[LDA] Hf₂C in P3̄m1, No. 164 (remark: doubtful: it includes the strain energy of another functional's geometry): formation energy = -0.7 eV per atom
[GGA-PBEsol] Ga₄P₂AsSb in I4̄, No. 82: formation energy = -0.3 eV per atom